Calculated properties

According to DD-RSH-CAM, a Mgᵢ center in zinc blende ZnTe has a nearest-neighbor Mg-Zn distance (charge state +2) of 2.84 Å.